Calculated properties

With r²SCAN+rVV10, we obtain for the etch step (*Ge)GeF3 → *GeF + GeF2(g) (GeF2 leaving; once the site has reacted with 2 HF) on (110) surface of germanium with every outermost atom terminated by a single hydrogen atom (computational cell spanning 1.36 nm² in the surface plane) a Ge-F distance at the transition state (a bond that the reaction forms) of 2.48 Å, a Ge-F distance at the transition state (a bond that the reaction breaks) of 1.89 Å and a Ge-Ge distance at the transition state (a bond that the reaction breaks) of 2.98 Å.